Computed values

Ag₂SnSe₂S (space group Cmc2₁) by r2SCAN+rVV10 -> volume 26.0 Å³/atom
MnCo₃Ga₄(104) (space group P4/mmm) by r2SCAN -> work function 4.59 eV
SrNiSn₂ (space group Cmcm) by r2SCAN+rVV10 -> density 6.64 g/cm³, energy above competing phases -9 meV/atom, cohesive energy 3.99 eV/atom, states at Fermi level 0.47 per eV per atom
AgCuZnSnTe₄ (space group I4̄) by Boltzmann equation in r2SCAN -> mean width of the phonons, as a share of their frequency, in r2SCAN at 300 K 2.1 %